| compound | symmetry | case | method | remark | result |
|---|---|---|---|---|---|
| hexagonal ZrCo3Si2 | P6/mmm | germanium substituting for silicon (Ge_{Si}), 1 in 12 | vdW-DF2 | - | N(E) within ~0.4 eV of EF 0.692 states/eV per atom |
| tetragonal ordered Ga0.2Al0.8As0.8Sb0.2 | I-4m2 | - | PBEsol | - | lowest optical phonon frequency at Γ (imaginary shown as negative) 55.74 cm^-1 |
| β-lead dioxide(001) slab | P42/mnm | 5.1 Å film | HSE06 | - | theoretical minimum direct energy gap 1.693 eV |
| tetragonal Y4Rh3Au | P4/mmm | - | HSE06 | - | N(E) within ~0.4 eV of EF 0.441 states/eV per atom |
| monoclinic Sr2In3Bi2(110) slab | C2/m | 14.2 Å film | PBEsol | - | work function Φ 3.2 eV |
| tetragonal Hf2TaAu(110) slab | P4/mmm | 4.7 Å film | PBEsol | - | work function Φ 4.1 eV |
| tetragonal MnAuAg(110) slab | I4mm | 4.7 Å film | r2SCAN+rVV10 | - | theoretical band gap 0.0 eV |
| hexagonal RhCo3(0001) slab | P63/mmc | 4.1 Å film | HSE03 | doubtful: it includes the strain energy of another functional's geometry | surface energy per unit area 1.4 J/m2 |
| Fe3Ga | Pm-3n | neutral Fe-on-Ga antisite, 32-atom cell | PBEsol | - | N(E) within ~0.4 eV of EF 0.755 states/eV per atom; spin polarization ratio near the Fermi energy -5.42 %; total spin magnetic moment of the cell 54.46 Bohr magnetons; largest on-site spin moment 2.266 Bohr magnetons |
| orthorhombic VMo11(001) slab | Immm | 13.2 Å film | PBEsol | - | N(E) within ~0.2 eV of EF 0.714 states/eV per atom |
| tetragonal HfTiMoNi(110) slab | P4mm | 4.5 Å film | optPBE-vdW | doubtful | N(E) within ~0.2 eV of EF 1.160 states/eV per atom |
| YCoAl2 | Cmcm | (001) surface, 10.5 Å film | WC | - | N(E) within ~0.2 eV of EF 0.639 states/eV per atom |